crystal & space group & case & method & remark & Fermi contact hyperfine coupling of ⁴⁵Sc [MHz] & axial ⁴⁵Sc HFC parameter b (A$_∥$ = A$_{iso}$ + 2b) [MHz] \\
\hline
diamond cubic silicon & #227 & substitutional Sc (Sc$_{\mathrm{Si}}$), charge 0, spin 1/2, about Cs symmetry, nucleus: Sc with 4 Si at 2.61 to 2.67 Å, part of the defect, 2.67 Å from the atom with the most spin & HSE06 & transition-metal guests' couplings missed their lab check; sensitive to the k-mesh; rough, as it's sensitive to the k-mesh & 36.7 & 24.4 \\